Calculated properties

With r2SCAN, we obtain for rhombohedral MgAlPSe [R3m, #160] a lowest optical phonon frequency at Γ (imaginary shown as negative) of 80.07 cm-1.